1. L10 CoNi [P4/mmm]: DFT-r2SCAN shear modulus 91 GPa, Young's modulus E 240 GPa; vs measured: CoNi (fcc, Fm-3m): shear modulus = 69.6 GPa, Young's modulus = 183.4 GPa (tensile test)
2. KRbO [#216]: r2SCAN+rVV10 shear modulus 11.4 GPa, Young's modulus E 30.6 GPa